Simulation summary

B-tantalum(V) oxide (C2/c), Co incorporated on the Ta sublattice (Co_Ta) by DFT-HSE06 => nearest-neighbour distance dNN of Co (neighbour: O), charge -2 1.75 Å, Co displacement from the ideal lattice site, charge state -2 0.08 Å, nearest-neighbour distance dNN of Co (neighbour: O), charge -3 1.96 Å, Co displacement from the ideal lattice site, charge state -3 0.10 Å
ordered Hf₀.₅Zr₀.₅O₂ (P2₁), Co interstitial (Coᵢ), chemically ordered alloy by DFT-r2SCAN (remark: this charge state isn't settled) => nearest-neighbour distance dNN of Co (neighbour: O), charge +5 1.82 Å, nearest-neighbour distance dNN of Co (neighbour: O), charge +4 1.82 Å, nearest-neighbour distance dNN of Co (neighbour: O), charge +2 1.86 Å
ZrSiO4 (I41/amd), interstitial Co by DFT-HSE06 => nearest-neighbour distance dNN of Co (neighbour: O), charge +3 1.86 Å, nearest-neighbour distance dNN of Co (neighbour: O), charge +2 1.95 Å, nearest-neighbour distance dNN of Co (neighbour: O), charge +1 1.97 Å, nearest-neighbour distance dNN of Co (neighbour: O), charge 0 1.91 Å, nearest-neighbour distance dNN of Co (neighbour: O), charge -1 1.88 Å, nearest-neighbour distance dNN of Co (neighbour: O), charge -2 1.99 Å
ordered Mg₀.₅Zn₀.₅O (Pmc2₁), Co incorporated on the Mg sublattice (Co_Mg), chemically ordered alloy by DFT-r2SCAN => nearest-neighbour distance dNN of Co (neighbour: O), charge +2 1.83 Å, Co displacement from the ideal lattice site, charge state +2 0.02 Å, nearest-neighbour distance dNN of Co (neighbour: O), charge +1 1.88 Å, Co displacement from the ideal lattice site, charge state +1 0.00 Å, nearest-neighbour distance dNN of Co (neighbour: O), charge 0 1.98 Å, Co displacement from the ideal lattice site, charge state 0 0.01 Å